DFT results

crystal; symmetry; system; method; shortest Bi–P bond length, q = 0 [Å]; off-center displacement of Bi (charge state 0) [Å]
cubic Ga₃AlP₄; P4̄3m; bismuth at the gallium position (BiGa), alloy with an ordered atomic arrangement; r2SCAN; 2.71; 0.01